| formula | symmetry | theory | formation energy per atom [eV/atom] |
|---|---|---|---|
| perovskite KNiF3 | Pm-3m | BLYP | -2.33 |